Compound	Symmetry	Theory	Lattice constant a [Å]	Lattice constant b [Å]	Lattice constant c [Å]
GdCoGeSi$_2$	Cmmm, #65	PBE+U	4.070	21.24	4.011